First-principles data

* orthorhombic ZrNb3 in Cmmm, -2.4% (001) biaxial strain: PBEsol cell parameter a 3.219 Å, b lattice parameter 4.664 Å, lattice parameter c 9.707 Å, calculated density 8.431 g cm⁻³, average nearest-neighbor distance ⟨d_NN⟩ 2.809 Å, minimum distance from Zr to its nearest neighbors 2.833 Å
* NbSi3C2Ge2 in Amm2, at 5 GPa: PBEsol cell parameter a 3.628 Å, b lattice parameter 6.035 Å, lattice parameter c 10.97 Å, calculated density 4.788 g cm⁻³, average nearest-neighbor distance ⟨d_NN⟩ 2.012 Å, minimum distance from Ge to its nearest neighbors 2.362 Å